First-principles data

## orthorhombic TiNi2 intermetallic (Cmcm)
vdW-DF3-opt2 results
remark: doubtful: the average over energy may be far from the value at the Fermi level itself, and can even change the other way
density of states within about 0.2 eV of the Fermi level: 0.890 states/eV per atom